First-principles data

| formula | space group | case | functional | remark | energy of substitution [eV] |
|---|---|---|---|---|---|
| Sn₂Si₃C₄Ge | #8 | N_C center (site 4 of 4), 1 out of 12 | r2SCAN+SOC | doubtful: it includes the strain energy of another functional's geometry | -0.21 |